DFT results

With HSE06+rVV10 on r2SCAN+rVV10 geometries, we obtain for single sodium atom on free-standing graphene with a C monovacancy under a 2% biaxial tensile strain (remark: the same calculation in r2SCAN+rVV10 missed its lab check) an E$_{sheet}$ + E$_{free}$ atom − E$_{sheet}$+atom at the most stable site of 2.34 eV.

With transition-state theory on rev-vdW-DF2//r2SCAN+rVV10, we obtain for tris(acetylacetonato)iridium adsorbed on a full inhibitor layer of (dimethylamino)trimethylsilane (bound by SiMe3(NMe2) + H* → SiC3H9* + C2H7N; 2.8 per nm²), less one molecule per cell, on a-SiO$_{2}$ with a surface OH coverage of 4.1 per nm² (1.45 nm² cell) (remark: not checked against measurements; one patch of a glass that a learned potential made; the slab has a lower form; with estimated vibrations) a log10 of the rate constant for non-dissociative desorption in s⁻¹ at 150 °C of 12.0.

Calculations on an O atom (neighbours Zn at 1.97 Å (which has 4 O), Zn at 1.99 Å (4 O), In at 2.15 Å (4 O), In at 2.20 Å (6 O); 2.56 Å from the defect) at an O vacancy holding one H (charge +1; as H on metal; the missing O was bonded to 2 In and 1 Zn; nearest metals In at 2.0 Å, In at 2.1 Å, Zn at 2.2 Å, Zn at 3.1 Å and Ga at 3.2 Å) in amorphous InGaZnO4 of low density (5.24 g/cm³) with r²SCAN (remark: not checked against measurements; a learned potential made the glass; without the cell's charged background, about 0.2 eV higher per unit of positive charge; with the core hole its sign may differ) yield an initial-state O 1s core-level shift (CLS) from the mean O binding energy in the defect-free film of 0.32 eV and an initial-state O 1s core-level shift (CLS) from the same atom's binding energy in the pristine structure of 0.63 eV.

Calculations on the reaction CH$_{3}$N(CH$_{2}$)CHCHN(CH$_{3}$)CH$_{3}$(a) → CH$_{3}$N(CH$_{2}$)CHCHN(CH$_{2}$)CH$_{3}$(a) + H(a) on δ-Ni$_{2}$Si(100), Ni termination, b < a < c axis convention with rev-vdW-DF2 yield a length of the breaking C-H bond in the transition state of 1.60 Å, a modulus of the imaginary harmonic frequency of the transition structure on a rigid slab of 956 cm^-1, a Q$_{ads}$^TS (Bader, net) of -0.03 e and a zero-point energy contribution to the forward activation barrier of -0.13 eV.

Calculations on a neutral N atom on Si's site in H-covered Si(001)-2×1 (2.36 nm² cell) with HSE06-D3(BJ)//r2SCAN+rVV10 (remark: r2SCAN+rVV10 missed its lab check; includes a rearrangement of the surface) yield a segregation energy from the ninth atomic layer to the third atomic layer (between the dimer rows) (negative if favourable) of 0.30 eV, a segregation energy from the ninth atomic layer to the third atomic layer (under a dimer row) (negative if favourable) of -0.57 eV, a segregation energy from the ninth atomic layer to the fourth atomic layer (between the dimer rows) (negative if favourable) of 0.22 eV, a segregation energy from the ninth atomic layer to the fourth atomic layer (under a dimer row) (negative if favourable) of -0.27 eV and a segregation energy from the ninth atomic layer to the sixth atomic layer (negative if favourable) of 0.01 eV.

With PBEsol + dilute-defect thermodynamics, we obtain for a Co vacancy defect in CoSi (P2$_{1}$3, #198) (remark: the same calculation in r2SCAN missed its lab check on diffusion in compounds) an effective formation energy at 300 °C in the stoichiometric crystal of 1.35 eV, an Arrhenius formation energy at 300 °C in Co-rich material (0.2 at.% excess Co) of 2.03 eV and an Arrhenius formation energy at 300 °C in Si-rich material (0.2 at.% excess Si) of 0.00 eV.

With LDA on r2SCAN+rVV10 geometries, we obtain for a free-standing (110) film of 3 cation layers cut from polar orthorhombic (Pmn21) HfO2 (indexed on a 3.4 × 5.1 × 3.8 Å cell, bare) (remark: not checked against measurements) a surface energy (mean of both faces) of 1.6 J/m², a ΔE vs. bulk monoclinic (P21/c) of 866.5 meV per cation, a total energy of the corresponding bulk phase relative to the bulk m-phase (P21/c) of 101.0 meV per cation and an abs(E$_{vac}$(top face) − E$_{vac}$(bottom face)) of 0.00 eV.

With r2SCAN + transition-state theory with a kT/h prefactor, we obtain for a threefold-coordinated Si atom bonded to two Ge and one O close to the interface between a HfO$_{2}$/SiO$_{2}$ bilayer and Si$_{0.75}$Ge$_{0.25}$(001) epitaxially strained to Si (0.4 Å into the Si0.75Ge0.25 from interface 4, the lower (001) face of Si0.75Ge0.25 against SiO2, total charge 0, reaction: Si-H → bare Si + H in a nearby bond) (remark: one path at one site in one model; the bonds that change differ from those named; the same calculation in HSE06 missed its lab check) a log10(k$_{f}$/s⁻¹) with zero-point energy correction at 125 °C of -22.0, a log10(k$_{f}$/s⁻¹) with zero-point energy correction at 400 °C of -7.5, a log10 of the reverse-reaction rate per second with zero-point vibrational energy correction, 125 °C of -1.8 and a log10 of the reverse-reaction rate per second with zero-point vibrational energy correction, 400 °C of 4.4.

Calculations on Zn on Si's site next to interstitial H in diamond cubic Si (Fd-3m) (charge 0, C1 but nearly Cs symmetry, local vibrational mode: the 2nd highest of 2, a bend or wag of H across its bonds to Si and Zn) with r²SCAN (remark: a nearby empty level may soften the modes too much; less sure, as it changed much in a smaller cell) yield a ν$_{harm}$ of 554 cm^-1 and a harmonic frequency with one ²⁸Si atom 1.49 Å from the defect's H replaced by ³⁰Si of 550 cm^-1.

Calculations on YB$_{2}$C$_{2}$ (P4/mbm, #127) (r2SCAN structure) with HSE06 + Boltzmann transport with a constant relaxation time (remark: the same calculation in r2SCAN missed its lab check on Hall coefficients for a constant mean free path) yield an ordinary low-field Hall coefficient R$_{H}$ for B ∥ a at 295 K (negative for electrons) of -2.52 ×10⁻¹⁰ m³/C, a low-field ordinary Hall coefficient R$_{H}$ at 295 K for B ∥ c of -2.92 ×10⁻¹⁰ m³/C and an ordinary Hall effect (OHE) coefficient averaged over orientations at 295 K (weak field, negative for electrons) of -2.65 ×10⁻¹⁰ m³/C.

With r2SCAN with spin–orbit coupling, we obtain for InPtY (P$\bar{6}$2m, #189) (r2SCAN structure) a ballistic conductance per unit area across the (0001) plane of 0.531 ×10¹⁵ S/m², a ballistic conductance per unit area across the (10$\bar{1}$0) plane of 0.299 ×10¹⁵ S/m², a ballistic conductance per unit area across the (11$\bar{2}$0) plane of 0.302 ×10¹⁵ S/m² and a ballistic conductance per unit area across the (10$\bar{1}$1) plane of 0.515 ×10¹⁵ S/m².

With r2SCAN+rVV10, we obtain for atomic H adsorbed on Pt(111), with a quarter layer of O in fcc hollows (2×2) (coverage 0.94 per nm²) (remark: the program warned about an electronic state) a deformation energy of the substrate of 0.04 eV, an interaction energy of the strained adsorbate and surface in the distortion/interaction analysis of -2.85 eV, a change in nonlocal dispersion energy on adsorption of -0.04 eV, a ZPE change on adsorption of 0.20 eV and a highest harmonic vibrational frequency of the adsorbate of 2276 cm^-1.

Calculations on the gas-phase dissociative electron attachment e⁻ + PtMe2 → PtMe⁻ + CH3 with ωB97M-V//ωB97X-D3(BJ) (remark: not checked against measurements) yield a thermochemical reaction threshold ΔE(0 K) of 1.32 eV.

With r²SCAN, we obtain for Pd on Mo's site next to a vacancy of Mo in Mo (Im-3m) (in the lowest form on its migration path) (remark: the same calculation in PBEsol missed its lab check) a lowest eigenvalue of the elastic dipole tensor (positive for lattice expansion) of -13.2 eV, an intermediate principal elastic dipole component (sign convention: positive = expansive) of -10.5 eV and a largest eigenvalue of the defect force-dipole tensor (positive when the defect expands the lattice) of -10.5 eV.

With r2SCAN ΔSCF on r2SCAN+rVV10 geometries, we obtain for a C atom (bonded to 3 H and Si; one of 3 alike) of intact adsorbed SiMe3Cl on hydroxylated monoclinic ZrO$_{2}$($\bar{1}$11) surface (4.5 bridging OH/nm²) (coverage 0.75 per nm²) (remark: not checked against measurements; at best metastable, as a reacted form is lower) a shift of the carbon 1s binding energy from that of carbon bonded to 3 H and one Si in trimethylsilyl chloride vapour of -0.30 eV, an initial-state part of the C 1s shift (relative to C bonded to 3 H and Si in gaseous SiMe3Cl) of 0.50 eV and a final-state (screening) part of the C 1s shift (relative to C bonded to 3 H and Si in gaseous SiMe3Cl) of -0.80 eV.

Calculations on Mo at an Hf site in a-Hf$_{41}$Si$_{11}$N$_{48}$ (mean over sites) with RPBE on r2SCAN geometries (remark: not checked against measurements; a learned potential made the glass) yield a substitution energy with bulk Mo and bulk Hf as reference states of 2.65 eV.

With transition-state theory with Eckart tunneling on PW6B95-D3(BJ)//ωB97X-D3(BJ), we obtain for the gas-phase reaction SiCl3(CH2CH2CH3) + Si(CH3)(OSiH3)3 → SiCl2(CH3)(CH2CH2CH3) + SiCl(OSiH3)3 (second reactant: a molecular model of a methyl; surface modeled: a low-k organosilicate) (remark: not checked against measurements) a log₁₀ of the second-order rate constant (cm³ molecule⁻¹ s⁻¹) in the infinite-pressure limit at 100 °C of -53.5, a log₁₀ of the second-order rate constant (cm³ molecule⁻¹ s⁻¹) in the infinite-pressure limit at 200 °C of -45.9, a log₁₀ of the second-order rate constant (cm³ molecule⁻¹ s⁻¹) in the infinite-pressure limit at 300 °C of -40.8 and a log₁₀ of the second-order rate constant (cm³ molecule⁻¹ s⁻¹) in the infinite-pressure limit at 400 °C of -37.3.

Calculations on the reaction Ge-H* + BCl3 → Ge-Cl* + BHCl2 on Ge(100)-(2×1), with one H on each dimer atom (1.28 nm² cell) with ωB97M-V//r2SCAN+rVV10 (remark: r2SCAN+rVV10 missed its lab check on barriers) yield an activation energy from the adsorbed state of 0.46 eV and an energy of the transition state with respect to the separated reactants of 0.22 eV.

Calculations on the gas-phase reaction CrO2(OEt)2 → CrO2(OEt) + OEt with ωB97M(2)//PBE0-D3(BJ) (remark: not checked against measurements) yield a bond-breaking enthalpy at 298 K of 349.8 kJ/mol.

With transition-state theory on optB88-vdW//r2SCAN+rVV10, we obtain for the reaction SiMe(NMe2)3 → SiMe(NMe2)2* + NMe2* (SiMe(NMe2)3 = tris(dimethylamino)(methyl)silane) on a-Al$_{2}$O$_{3}$ with a surface OH coverage of 7.2 per nm² (1.11 nm² cell, gas at 10 Pa) (remark: r2SCAN+rVV10 missed its lab check on sticking probabilities; a lower path may exist; one patch of a glass that a learned potential made; other bonds change too; the slab has a lower form; with estimated vibrations) a log10(net TOF / s⁻¹) at 150 °C, without competing reactions of -12.4, a log10(net TOF / s⁻¹) at 250 °C, without competing reactions of -11.1, a log10(net TOF / s⁻¹) at 350 °C, without competing reactions of -10.3 and a log10(net TOF / s⁻¹) at 450 °C, without competing reactions of -9.7.

Calculations on a Ga atom (bonded to 4 O; 3.61 Å from the defect) at an O vacancy (charge 0; the missing O was bonded to 1 In, 1 Ga and 2 Zn; nearest metals Zn at 1.6 Å, Ga at 1.8 Å, Zn at 1.8 Å, In at 2.9 Å and Zn at 3.4 Å) in amorphous InGaZnO_x (In/Ga/Zn molar ratio 2/1/2) with LAK on r2SCAN geometries (remark: such values missed their lab check; a learned potential made the glass) yield a ⁷¹Ga C_Q of -20.5 MHz.

Calculations on the reactant complex of the gas-phase reaction RuCp2 + Si(OH)4 → Ru(OSi(OH)3)Cp + CpH (singlet; second reactant: a molecular model of a silanol, in a model with no Si-H; surface modeled: silica) with ωB97X-D3(BJ) yield a d(H–C) for the bond formed by the reaction of 2.53 Å and a MBO(H–C) for the bond formed during the reaction of 0.00.

Calculations on the gas-phase dissociative electron attachment e⁻ + WF5Cl → WF4Cl⁻ + F with r2SCAN-D4//ωB97X-D3(BJ) (remark: not checked against measurements) yield a thermochemical reaction threshold ΔE(0 K) of 2.79 eV.

With RPBE ΔSCF on r2SCAN+rVV10 geometries, we obtain for a P atom (bonded to 3 H, and to Ru of the surface) of intact adsorbed PH3 on bare Ru(0001) (coverage 0.99 per nm²) (remark: its lab check passed, but had no case like this; at best metastable, as a reacted form is lower) a P 2p3/2 core-level binding energy (CLBE, Fermi-level reference, aligned to one measured peak) of 130.63 eV.

With RPBE-D3//r2SCAN+rVV10, we obtain for HCl on hydroxylated rutile SnO$_{2}$ (110) with 4.7 on-top OH and 4.7 bridging OH groups per nm² (coverage 0.78 per nm², reacted: split into Cl (unbound) and H (on O), 1 Cl-H bond opened) (remark: not checked against measurements; depends on the slab's thickness; other products may be lower) a reactive adsorption energy relative to the gas-phase molecule (negative = exothermic) of -0.58 eV.

With LAK on r2SCAN geometries, we obtain for an In atom (neighbours O at 2.02, 2.08, 2.08, 2.11 and 2.31 Å; nearest metal Ga at 3.05 Å; 4.03 Å from the defect) at an O vacancy (charge +1; the missing O was bonded to 2 In, 1 Ga and 1 Zn; nearest metals Ga at 1.6 Å, In at 2.2 Å, In at 2.3 Å, Zn at 2.6 Å and Ga at 3.2 Å) in amorphous In-Ga-Zn oxide (In:Ga:Zn = 3:1:1) (remark: not checked against measurements; a learned potential made the glass; the structure isn't a minimum in HSE06; it may ionize in a larger cell; the isotropic part lacks core polarization; this form is never the stable one in HSE06) an A$_{iso}$(¹¹⁵In) of 59.6 MHz, a ¹¹⁵In hyperfine coupling tensor principal component (smallest in magnitude) of 58.4 MHz, a principal ¹¹⁵In hyperfine coupling constant of intermediate magnitude of 59.6 MHz and an A$_{max}$(¹¹⁵In) (hyperfine principal value of largest magnitude) of 60.8 MHz.

Calculations on VNbP (Pnma, #62) (r2SCAN structure, axes b < a < c) with r2SCAN + Boltzmann transport with a constant relaxation time (remark: this method missed its lab check on Hall coefficients for a constant mean free path) yield an ordinary low-field Hall coefficient R$_{H}$ for B ∥ a at 295 K (negative for electrons) of -3.04 ×10⁻¹⁰ m³/C, a weak-field ordinary Hall coefficient at 295 K with the magnetic field along the b axis of -2.54 ×10⁻¹⁰ m³/C, a low-field ordinary Hall coefficient R$_{H}$ at 295 K for B ∥ c of -1.97 ×10⁻¹⁰ m³/C and an ordinary Hall effect (OHE) coefficient averaged over orientations at 295 K (weak field, negative for electrons) of -2.51 ×10⁻¹⁰ m³/C.

Calculations on Ar in an interstitial position in tetragonal SnO with DD-RSH-CAM yield a nearest-neighbor Ar-O distance (charge state 0) of 2.71 Å.

Calculations on the dissociation of gas-phase IrH(PF$_{3}$)$_{2}$⁺ into Ir(PF$_{3}$)$_{2}$⁺ and H with ωB97M-V//ωB97X-D3(BJ) (remark: not checked against measurements) yield a dissociation energy at 0 K of 2.91 eV.

Calculations on the aqueous cleavage of the Si-O bond of SiF3-OSiH3 (a cluster model of SiO2) by H3PO4 with H3O⁺ (3 further explicit waters, etchant at 1 mol/L, its parts already together, associative path) with PBE0-D3(BJ)/SMD//B3LYP-D4 (remark: this method missed its lab check; the change with temperature is unreliable; rough, as its top isn't a saddle) yield a log₁₀(k$_{TST}$/s⁻¹) per bond (80 °C, [preassociated etchant] = 1 M) of 4.4 and a log₁₀(k$_{TST}$/s⁻¹) per bond (160 °C, [preassociated etchant] = 1 M) of 4.3.

Calculations on a Si atom (in ClH2Si; bonded to 2 H and Cl, and to N of the surface) of reacted SiH2Cl2 (split into ClH2Si (on N and Si) and Cl (on Si)) on β-Si$_{3}$N$_{4}$ (0001) surface without adsorbates (coverage 0.67 per nm²) with r2SCAN on r2SCAN+rVV10 geometries (remark: the surface is metastable, as it has a lower form; other products may be lower) yield a ground-state QTAIM charge of Si of 2.76 e, a net Bader charge of the core-ionized silicon atom, core-hole charge included of 2.10 e and a gain in QTAIM electron population of the adsorbate due to the core hole (exaggerates the charge transfer) of 0.46.

With HSE06 on r2SCAN geometries, we obtain for a Ga atom (neighbours O at 1.81, 1.87 and 1.91 Å; nearest metal Zn at 2.95 Å; 1.91 Å from the defect) with the most spin in its sphere at an O vacancy (charge +1; the missing O was bonded to 1 In, 1 Ga and 1 Zn; nearest metals Ga at 1.9 Å, Zn at 2.4 Å, In at 2.5 Å, Zn at 2.9 Å and In at 3.5 Å) in amorphous InGaZnO_x (In/Ga/Zn molar ratio 4/2/3) (remark: a learned potential made the glass; it may ionize in a larger cell; this form is never the stable one in HSE06) a s contribution to the local spin moment in the PAW sphere of 0.134 electrons, a spin-up minus spin-down p occupancy of the atom's PAW sphere of 0.113 electrons and a local d spin magnetization in the PAW sphere of 0.007 electrons.